Computed values

Crystal & Case & Method & Remark & Vacuum potential energy step change from the unmodified surface, relative to the deep-slab potential [eV] \\
\hline
hydroxylated MgO(111) with 6.6 of its 13.1 bridging OH groups per nm² replaced by Br & 0.92 nm² cell & rev-vdW-DF2//r2SCAN+rVV10 & a rebuilt layer, which a real surface needn't reach & 4.29 \\
fluorinated wurtzite-type ZnO(10$\bar{1}$0) (restructured, F-bearing) after a surface HF uptake of 6.0 molecules/nm² & 1.34 nm² cell & rev-vdW-DF2//r2SCAN+rVV10 & a rebuilt layer, which a real surface needn't reach & -0.55 \\
rutile GeO$_2$ with 2.8 substitutions per nm² (2 Cl for one O) on its originally clean (110) facet & 1.07 nm² cell & r2SCAN+rVV10 & sensitive to the slab's thickness & 0.03 \\
initially bare rutile TiO2(110), after replacing 2.6 O per nm² by S & 1.15 nm² cell & RPBE//r2SCAN+rVV10 & sensitive to the slab's thickness & 0.30 \\
4H-SiC(0001):H (1 ML H on the top Si layer) after substitution of 12.2 H nm⁻² by I & 0.98 nm² cell & HSE06//r2SCAN+rVV10 & a rebuilt layer, which a real surface needn't reach; on the hexagonally stacked one of this polytype's two terraces; r2SCAN+rVV10 missed its lab check on level shifts & 0.95 \\
β-Si$_3$N$_4$(10$\bar{1}$0) with 4.5 NH$_2$ and 4.5 NH per nm², after adsorbing 1.5 HF per nm² & 1.32 nm² cell & HSE06//r2SCAN+rVV10 & - & 0.22 \\
half-OH, half-H terminated Ge(100)-(2×1) surface (one of each per dimer, every OH on the same side of the row) with Cl in place of 2.3 OH per nm² & 1.28 nm² cell & rev-vdW-DF2//r2SCAN+rVV10 & r2SCAN+rVV10 missed its lab check on level shifts & 0.66 \\
initially bare Si(111), with adatoms and rest atoms (2×2), after adsorbing 7.8 I per nm² & 1.53 nm² cell & rev-vdW-DF2//r2SCAN+rVV10 & a rebuilt layer, which a real surface needn't reach; r2SCAN+rVV10 missed its lab check on level shifts & 0.24 \\
a rearranged form of hydroxylated tetragonal SrTiO3(001), SrO-ended, with OH that bridge two Sr and lattice OH, after adsorbing 3.3 HF per nm² & 1.21 nm² cell & r2SCAN+rVV10 & - & 0.59 \\
F-covered GaN(10$\bar{1}$0) at a coverage of 6.1 F atoms/nm², starting from the clean surface & 0.99 nm² cell & HSE06//r2SCAN+rVV10 & a rebuilt layer, which a real surface needn't reach & 1.36 \\
HCl/SiO$_2$(0001) (α-quartz, 7.0 molecules nm⁻² adsorbed on the clean siloxane-bridged surface) & 1.44 nm² cell & RPBE//r2SCAN+rVV10 & a rebuilt layer, which a real surface needn't reach & -0.36 \\
O-covered GaAs(110) at a coverage of 8.9 O atoms/nm², starting from the clean surface & 1.35 nm² cell & rev-vdW-DF2//r2SCAN+rVV10 & a rebuilt layer, which a real surface needn't reach; r2SCAN+rVV10 missed its lab check on level shifts & 0.12 \\